Computed values

compound  symmetry  theory  result
Ni7Zn2Ga3  Fmmm  r2SCAN  electrons per atom (filled shells, Ga 4p) 2.8; band centre from the Fermi level (filled shells, Ga 4p) -4.37 eV
MnNi5Te  P4/mmm  r2SCAN  electrons per atom (filled shells, Te 5p) 4.3; band centre from the Fermi level (filled shells, Te 5p) -5.14 eV
Sr3Bi5  Fdd2  r2SCAN+rVV10  electrons per atom (filled shells, Bi 6s) 1.9; band centre from the Fermi level (filled shells, Bi 6s) -10.83 eV; electrons per atom (filled shells, Bi 6p) 3.8; band centre from the Fermi level (filled shells, Bi 6p) -2.40 eV
Ba2Sr6IrPt  Fm-3m  r2SCAN  electrons per atom (filled shells, Ba 5p) 6.0; band centre from the Fermi level (filled shells, Ba 5p) -14.90 eV; electrons per atom (filled shells, Ir 5d) 8.9; band centre from the Fermi level (filled shells, Ir 5d) -1.50 eV; electrons per atom (filled shells, Pt 5d) 9.6; band centre from the Fermi level (filled shells, Pt 5d) -2.63 eV